Simulation summary

a free-standing (011) film of 8 cation layers cut from antipolar orthorhombic (Pbca) Hf0.5Zr0.5O2 (indexed on a 10.0 × 5.2 × 5.1 Å cell, Hf and Zr in alternate planes, with 3 H2O taken up on each face per 73 Å² cell) was studied in r2SCAN+rVV10 (remark: not checked against measurements; sensitive to the arrangement of H), where its size of the vacuum-level shift from one face to the other equals 0.12 eV and its ΔIP vs. bare film (bulk VBM reference, mean of both surfaces) equals -0.11 eV. Within r2SCAN+rVV10, a free-standing (111) film of 5 cation layers cut from cubic P-43m HfO2 (with 4 H2O taken up on each face per 44 Å² cell) (remark: not checked against measurements; the film left that phase as it relaxed, and what it became depends on the search; some molecules are loosely bound and turn easily; sensitive to the arrangement of H) is found to have a size of the vacuum-level shift from one face to the other of 3.42 eV.